First-principles data

## Nb₂Rh₄ZnHg (Cmmm)
MS1 results
formation enthalpy: -0.44 eV/atom

## AlBPSb (P3m1)
SevenNet-l3i5 (machine-learned potential) results
formation enthalpy: -0.06 eV/atom